Calculations on IrCp(CO)2 adsorbed on Ir(111) precovered with 5.6 CO per nm² (1.61 nm² cell) with rev-vdW-DF2 (remark: an adsorbate's ring lies on the surface, and has nearly left its metal) yield a shortest bond from adsorbate Ir to surface Ir of 2.60 Å, a shortest bond from adsorbate C to surface Ir of 1.99 Å, a longest C-C bond length within the adsorbate of 1.52 Å, a longest Ir-C bond length within the adsorbate of 2.15 Å and a longest C-O bond length within the adsorbate of 1.18 Å.